First-principles data

We ran GLLB-SC on PbZnSe2 (P3m1) and found that its effective mass of electrons is 0.39 m_e.
We ran DFT-PBE on zinc-blende AlAs (F-43m) (-0.75% uniaxial strain along [111]) (remark: doubtful: the result may have an error that comes from the set-up or the analysis) and found that its effective mass of electrons is 0.33 m_e. Experimentally, unstrained AlAs (zincblende, F-43m) has an electron mass of 0.35 m_e (X minimum).
We ran DFT-r2SCAN on MgZnSn2O6 (R3) and found that its effective mass of electrons is 0.28 m_e.
When ordered In0.6Ga0.4P (R3m) ((0001) plane strained biaxially by -3%) is calculated with DFT-PBEsol, the effective mass of electrons is 0.08 m_e.
We ran DFT-PBE on Ba3B2As4 (P212121) ((010) plane strained biaxially by -1%) and found that its effective mass of electrons is 0.62 m_e.
We ran RPBE on Ga3Al3P5As (P3m1) (-0.5% biaxial strain in the (0001) plane) and found that its effective mass of electrons is 0.33 m_e.
We ran PBE+D4 on Cd6S3Se2Te (Cm) (under uniaxial strain of -1.5% in the [001] direction, other dimensions fixed) and found that its effective mass of electrons is 0.09 m_e.
When SrCaZr2O6 (Cmmm) is calculated with r²SCAN+rVV10, the effective mass of electrons is 0.55 m_e.
We ran DFT-PBE on ordered Hf0.5Zr0.25Ti0.25O2 (P2) and found that its effective mass of electrons is 0.96 m_e.
We ran DFT-PBEsol on Sr3HfTi2O9 (P4/mmm) (+2.4% [001] uniaxial strain) and found that its effective mass of electrons is 0.60 m_e.
When ordered In0.2Ga0.8N (R3m) (+3% (0001) biaxial strain, out-of-plane dimension fixed) is calculated with DFT-PBEsol, the effective mass of electrons is 0.07 m_e.
We ran PBE+U on ZnSiN2 (P21/c) (-1.5% biaxial strain in the (001) plane) and found that its effective mass of electrons is 0.33 m_e.
When ScCu2GaO4 (P-3m1) is calculated with PBEsol+U, the effective mass of electrons is 0.43 m_e.
When YScInN3 (P3m1) is calculated with DFT-r2SCAN, the effective mass of electrons is 0.49 m_e.
We ran BLYP on W2MoO9 (Cmmm) (-0.75% [001] uniaxial strain) (remark: doubtful: the gap is so narrow that the bands may be inverted) and found that its effective mass of electrons is 0.22 m_e.
When ordered Sn0.25Ge0.25Si0.5O2 (Imm2) (+1.5% [010] uniaxial strain) is calculated with AM05, the effective mass of electrons is 0.30 m_e.
We ran DFT-PBE on SeSi3O8 (C2) (remark: doubtful) and found that its effective mass of electrons is 8.16 m_e.
When ordered AlP0.4As0.4Sb0.2 (I-4m2) is calculated with r²SCAN+rVV10 (remark: doubtful), the effective mass of electrons is 0.44 m_e.
When ordered Sc0.5In0.5N (P4/mmm) (under uniaxial strain of +1.5% in the [001] direction, other dimensions fixed) is calculated with DFT-PBEsol, the effective mass of electrons is 0.11 m_e.
We ran revPBE+D3(BJ) on MgHgS2 (R3m) and found that its effective mass of electrons is 0.13 m_e.
When Au2BiSbSe4 (Cc) is calculated with r²SCAN+rVV10, the effective mass of electrons is 0.36 m_e.
When ordered ZnIn0.5Al1.5O4 (Cm) is calculated with PBE+D3(BJ), the effective mass of electrons is 0.28 m_e.
We ran DFT (LDA) on ordered W0.5Mo0.5SSe (P-6m2) (-0.5% [1-100] uniaxial strain) (remark: doubtful) and found that its effective mass of electrons is 0.62 m_e.
When a sheet of Al4TeSeS2 is calculated with DFT (LDA), the effective mass of electrons is 0.41 m_e.